First-principles data

NbS2Cl2, sheet | GGA-PBEsol | electron affinity 3.96 eV